1. CrScAc2O6 (space group P21/c): r2SCAN+U shifted to the HSE06 gap direct absorption edge (α = 1 μm⁻¹) 5.21 eV, calculated energy difference ΔE (absorption onset minus band gap) 0.41 eV, direct absorption edge (α = 10 μm⁻¹) 5.66 eV, direct optical absorption coefficient α at λ = 589 nm 0.00 per μm, η_max of an ideal 0.5 μm thick solar cell (direct transitions only) 0.0 %